wurtzite BeO (P63mc), P on Be's site / r²SCAN / shortest P–O separation, defect charge +3: 1.55 Å / P dopant offset from the lattice site at q = +3: 0.01 Å / shortest P–O separation, defect charge +1: 1.65 Å / P dopant offset from the lattice site at q = +1: 0.13 Å / shortest P–O separation, defect charge 0: 1.76 Å / P dopant offset from the lattice site at q = 0: 0.41 Å
trigonal lithium metaniobate, P interstitial defect / r²SCAN (remark: this charge state isn't settled) / shortest P–O separation, defect charge +5: 1.53 Å / shortest P–O separation, defect charge +3: 1.56 Å / shortest P–O separation, defect charge +2: 1.56 Å / shortest P–O separation, defect charge -1: 1.83 Å
zirconium(IV) oxide (P42/nmc), Zr-site P / HSE06 / shortest P–O separation, defect charge +1: 1.57 Å / P dopant offset from the lattice site at q = +1: 0.00 Å / shortest P–O separation, defect charge -1: 1.62 Å / P dopant offset from the lattice site at q = -1: 0.69 Å
B-diniobium pentoxide, Nb-site P / r²SCAN / shortest P–O separation, defect charge -2: 1.59 Å / P dopant offset from the lattice site at q = -2: 0.45 Å
corundum-type gallium sesquioxide, O-site P / r²SCAN / shortest P–O separation, defect charge +7: 1.52 Å / P dopant offset from the lattice site at q = +7: 2.21 Å / shortest P–O separation, defect charge +5: 1.54 Å / P dopant offset from the lattice site at q = +5: 1.36 Å / shortest P–O separation, defect charge +4: 1.60 Å / P dopant offset from the lattice site at q = +4: 1.36 Å
cubic Sc2O3 (Ia-3), P on O's site / DD-RSH-CAM / shortest P–O separation, defect charge +5: 1.56 Å / P dopant offset from the lattice site at q = +5: 2.16 Å / shortest P–O separation, defect charge +1: 1.72 Å / P dopant offset from the lattice site at q = +1: 0.93 Å / shortest P–Sc separation, defect charge -1: 2.31 Å / P dopant offset from the lattice site at q = -1: 0.45 Å
bixbyite In2O3 (Ia-3), P on In's site, on the 24d site with 6 O neighbours at a mean 2.19 Å / r²SCAN / shortest P–O separation, defect charge +2: 1.56 Å / P dopant offset from the lattice site at q = +2: 0.44 Å
sapphire (aluminum(III) oxide), P interstitial defect / DD-RSH-CAM / shortest P–O separation, defect charge +5: 1.61 Å / shortest P–O separation, defect charge +4: 1.56 Å / shortest P–O separation, defect charge +3: 1.57 Å / shortest P–O separation, defect charge +1: 1.77 Å / shortest P–O separation, defect charge -1: 1.61 Å / shortest P–Al separation, defect charge -3: 2.14 Å
HfSiO4 (I41/amd), P on O's site / HSE06 / shortest P–O separation, defect charge +5: 1.54 Å / P dopant offset from the lattice site at q = +5: 1.38 Å / shortest P–O separation, defect charge +3: 1.66 Å / P dopant offset from the lattice site at q = +3: 1.26 Å / shortest P–O separation, defect charge +1: 1.74 Å / P dopant offset from the lattice site at q = +1: 0.71 Å
o-hafnium(IV) oxide (Pca21), P interstitial defect / r²SCAN / shortest P–O separation, defect charge +5: 1.69 Å / shortest P–O separation, defect charge +3: 1.56 Å / shortest P–O separation, defect charge +1: 1.63 Å / shortest P–O separation, defect charge -1: 1.70 Å / shortest P–Hf separation, defect charge -3: 2.35 Å
zircon-type ZrSiO4, Zr-site P / r²SCAN / shortest P–O separation, defect charge -3: 1.81 Å / P dopant offset from the lattice site at q = -3: 0.50 Å
ceria (ceric oxide), Ce-site P / r²SCAN / shortest P–O separation, defect charge +1: 1.57 Å / P dopant offset from the lattice site at q = +1: 0.00 Å
cassiterite (tin(IV) oxide), P interstitial defect / r²SCAN (remark: this charge state isn't settled) / shortest P–O separation, defect charge +5: 1.53 Å / shortest P–O separation, defect charge +3: 1.59 Å